formula; case; method; remark; activation energy from the adsorbed state [eV]; TS energy relative to separated reactants [eV]; E_a,rev (from the adsorbed products) [eV]; largest cumulative energy rise from any state to a later one on the reaction and desorption pathway [eV]
α-cristobalite SiO2(101) with 4.9 F per nm²; ligand transfer F* + SiBr(CH3)3 → Br* + SiF(CH3)3, which hands Br to a top Si atom (originally bonded to 3 O and 1 F), 1.63 nm² cell; r2SCAN+rVV10; this method missed its lab check on barriers; 1.91; 1.47; 1.63; 1.91